Simulation summary

Formula	Symmetry	Functional	r2SCAN-calculated energy of nondissociative adsorption of N2 [eV]
(031) Y3Ge5 surface	Fdd2	r2SCAN meta-GGA	-0.56